We ran DFT (r2SCAN) on a neutral niobium vacancy defect (Vac_{Nb}) in TiNbNi2Si4 (space group P4mm) (32-atom host supercell) and found that its density of electronic states g(E) within roughly 0.4 eV on either side of the Fermi level is 0.591 states/eV per atom.

When RhCu3Ga3 (space group P63/m) is calculated with DFT (PBEsol), the lowest zone-centre optic mode frequency (negative when imaginary) is 68.87 cm⁻¹.

We ran r2SCAN+SOC on substitutional scandium on the indium site (Sc_{In}) in rock-salt InAs (space group Fm-3m) (1 in every 16 substituted) (remark: doubtful) and found that its substitution energy is -2.25 eV.

We ran DFT (r2SCAN) on neutral interstitial carbon (C_{i}) in Ti3RhZn2 (space group P4mm) (24-atom host supercell) and found that its largest displacement of a host atom is 0.316 Å.

When a neutral tin vacancy defect (Vac_{Sn}) (site 2 of 2) in beta-LiSn (space group I41/amd) (supercell of 24 atoms, under lithium-rich conditions) is calculated with hybrid DFT (HSE06) (remark: doubtful: it includes the strain energy of another functional's geometry), the energy of formation is 0.09 eV.

When substitutional copper on the niobium site (Cu_{Nb}) in M-GdNbO4 (12.5% Cu doping) is calculated with DFT (PBEsol), the total magnetic moment per cell is 56 μB and the largest on-site spin moment is 6.867 μB.

We ran DFT (r2SCAN) on Zn3Cd3S2SeTe3 (space group Cm) and found that its calculated band gap is 1.08 eV.

When substitutional oxygen on the carbon site (O_{C}) in HfTaCN (space group P3m1) (1 in every 9 substituted) is calculated with r2SCAN+rVV10, the substitution energy is -2.58 eV.